DFT results

At the r²SCAN level, an O atom (bonded to 2 Ga and 1 Zn; 3.41 Å from the defect) at an O vacancy holding one H (charge -1; as H on metal; the missing O was bonded to 1 In and 3 Zn; nearest metals In at 1.6 Å, In at 1.8 Å, Zn at 2.0 Å, Zn at 3.6 Å and In at 3.9 Å) in a-InGaZnO4 model prepared by cooling at 270 K/ps (remark: not checked against measurements; a learned potential made the glass; metals trap two of the electrons, and in HSE06 such forms are almost never as stable as charge +1; includes a lasting rearrangement of the glass; without the cell's charged background, about 0.2 eV higher per unit of positive charge; with the core hole its sign may differ) shows an O 1s BE shift (initial state only) vs. mean O BE of the defect-free film of -0.40 eV and an initial-state O 1s core-level binding energy shift relative to the same atom in the defect-free structure of -0.02 eV.
According to r2SCAN+rVV10, La-doped wurtzite GaN with La on 8.33% of cation sites ((0001) film, -2% biaxial strain, Ga44La4N48 SQS cell, homogeneous polarization switching via the h-BN-like structure) has an average anion displacement relative to the cations of 1.352 Å and a path-averaged effective charge of an anion of -2.91 e.
According to PBEsol, vacancy-mediated magnesium diffusion on the aluminum sublattice in θ-alumina (space group No. 12) (path: the lowest for long-range travel along one line, charge -4) (remark: the pair may not be bound; not checked against measurements) has a migration energy ΔE_m of 2.66 eV.
According to LAK on r2SCAN geometries, an O atom (neighbours Ga at 1.89 Å (which has 4 O), Ga at 1.89 Å (4 O), Ga at 1.90 Å (3 O); 5.6 Å from the defect) at an O vacancy holding one H (charge 0; as H on metal; the missing O was bonded to 3 Ga; nearest metals Ga at 1.7 Å, Ga at 1.8 Å, Ga at 2.4 Å, Ga at 3.0 Å and Ga at 3.2 Å) in amorphous Ga2O3 (remark: not checked against measurements; a learned potential made the glass; this form is never the stable one in HSE06) has an oxygen-17 isotropic hyperfine coupling (HFC) of -111 MHz, a smallest-magnitude principal component of the oxygen-17 hyperfine interaction of -90.0 MHz, a ¹⁷O hyperfine coupling A_yy (intermediate-magnitude principal value) of -90.0 MHz and a principal ¹⁷O HFCC (largest in magnitude) of -153 MHz.
At the r²SCAN level, a Zn atom (bonded to 4 O at 1.94 to 2.10 Å) in amorphous InZnO_x (In/Zn = 1/1) (melt-quench model no. 3, without defects) (remark: such values missed their lab check; a learned potential made the glass; the sign means little, as η is near 1) shows an electric quadrupole interaction constant C_Q(⁶⁷Zn) of 24.0 MHz and a η (EFG) of 0.94.
According to RPBE + transition-state theory with r2SCAN vibrations, Al vacancy in Ni5Al3 (space group Cmmm) (with the a axis shorter than b) (remark: the same calculation in r2SCAN missed its lab check on diffusion in compounds) has a log10 D_d ∥ b (defect diffusivity in cm²/s, T = 300 °C) of -17.5.
According to r2SCAN+rVV10, an F atom (bonded to Ti of the surface) of reacted octafluorocyclobutane (split into F (on Ti), C4F5 (on Ti) and 2 × F (on Si and Ti)) on TiSi2(001) (Strukturbericht C54, clean surface) (adsorption density 0.64 nm⁻²) (remark: the thin slab distorts; the surface is metastable, as it has a lower form; other products may be lower) has a fluorine–titanium bond distance to the surface of 1.79 Å and a vertical position with respect to the top non-H surface atom prior to adsorption of 1.9 Å.
At the r2SCAN+rVV10 level, trichloro(cyclopentadienyl)hafnium adsorbed on a full inhibitor layer of bis(dimethylamino)dimethylsilane (bound by SiMe2(NMe2)2 → SiC6H17N2* + ½ H2; 1.9 per nm²) on bare Ru(0001) (1.57 nm² cell) shows a smallest adsorbate–inhibitor H–H separation of 2.17 Å, a vertical distance of the precursor's Hf above the undisturbed layer's highest heavy atom of 1.9 Å and a Q_Bader(adsorbate) of -0.01 e.
According to HSE06 on r2SCAN geometries, an O atom (bonded to 1 Ga and 2 Zn at 1.87 to 1.93 Å) in amorphous GaZnO_x (Ga/Zn = 2/1) (melt-quench model no. 2, without defects) (remark: such values missed their lab check; a learned potential made the glass) has an electric quadrupole coupling constant C_Q of the O-17 nucleus of 4.88 MHz.
According to r2SCAN+rVV10, the reaction I(g) → I(surface) on initially clean Cu(100) after adsorption of 7.9 I atoms per nm² (in-plane supercell area: 1.01 nm2) (remark: this method missed its lab check; a rebuilt layer, which a real surface needn't reach) has a mean ΔE_rxn from zero up to this coverage of -2.77 eV.
According to rev-vdW-DF2, the reaction Al(N(CH3)2)Cl2* → Al(N(CH3)2)Cl* + Cl* on Al/Co-terminated CoAl(110) has a TS Al···Cl distance (bond cleavage) of 2.58 Å, a rigid-slab imaginary frequency at the first-order saddle point, given as a positive number of 63 cm^-1, a Bader charge on the adsorbate in the transition state (net) of -0.34 e and a zero-point energy correction to the forward activation energy of -0.01 eV.
At the optB88-vdW//r2SCAN+rVV10 level, the reaction [C6H6N]* + HfI4 → I* + [C6H6N]HfI3 at a full inhibitor layer of aniline (bound by aniline + OH* → C6H6N* + H2O; 4.2 per nm²), less one molecule per cell, on amorphous HfO2 with 6.7 OH per 100 Å² of surface (1.19 nm² periodic slab model) (remark: not checked against measurements; in the adsorbed product the ligand only bridges to the surface; one patch of a glass that a learned potential made) shows an energy of the adsorbed products relative to the separated reactants of -0.17 eV.
According to B2GP-PLYP-D3(BJ)//ωB97X-D3(BJ), the process e⁻ + MgI(OH) → MgI⁻ + OH (DEA, gas phase) (remark: not checked against measurements) has a 0 K thermochemical threshold energy of 2.89 eV.
According to PBEsol, interstitial sodium (Na_i) diffusion in rhombohedral lanthanum aluminate (space group No. 167) (path: the lowest for long-range travel, charge +1) (remark: rough, as the host's stress is far from linear; not checked against measurements) has a migration volume ΔV_m = ∂E_m/∂P of 2.0 Å³, a biaxial strain sensitivity of the activation energy for migration, (001) plane, tension positive of -228 meV/%, a minimum strain derivative of the migration barrier over orientations, uniaxial stress along [100] (tensile strain positive) of -260 meV/% and a highest change in migration barrier per unit tensile strain over all orientations, uniaxial stress along [100] of 86 meV/%.
At the r2SCAN-D4//ωB97X-D3(BJ) level, gas-phase negative ion formation via e⁻ + RuHCl → RuH⁻ + Cl (remark: not checked against measurements; a ground state's spin is unsure) shows a 0 K thermochemical threshold energy of 2.92 eV.
At the r2SCAN+rVV10//rev-vdW-DF2 level, F-precovered Mo(110) (7.1 F per nm²) with adsorbed MoF5 (periodic surface cell of 1.12 square nanometres) (remark: the same calculation in rev-vdW-DF2 missed its lab check on clean surfaces; the layer rearranges into a higher form than its reference, and a lower one may exist; it may split as it lands; an adsorbed state may be short-lived) shows a change in adsorption energy relative to the clean surface (positive = weaker binding) of 0.39 eV.